First-principles data

- Pd6Ge2S in P-62m: MACE-MPA-0 (machine-learned potential) (remark: doubtful: it relaxed to a cell whose proportions differ from the given one's by over 8%; without LO-TO splitting) highest zone-center phonon 208 cm-1
- magnesium selenate in I-4: HSE06 formation energy -1.47 eV/atom [measured: MgSeO4 (phase not stated): formation enthalpy = -968.51 kJ/mol (298 K)]
- AuPt2Zn in I-4m2: LDA formation energy -0.20 eV/atom
- Ti4InSnC2 in P-6m2: PET-MAD-S 1.6 (machine-learned potential) (remark: without LO-TO splitting) highest zone-center phonon 592 cm-1
- VMo5 in Cmmm: r²SCAN+rVV10 density of states within about 0.2 eV of the Fermi level 0.497 states/eV per atom
- In4Al2As3Bi3 in P3m1: GGA-PBEsol lowest optical phonon at the zone centre (negative if imaginary) 15.43 cm⁻¹
- Ca2MgAsSb in Cmc21, 6 GPa: r²SCAN lowest optical phonon at the zone centre (negative if imaginary) 64.16 cm⁻¹
- tetragonal lanthanum vanadate, 1.5 GPa: HSE06 calculated smallest direct gap 4.627 eV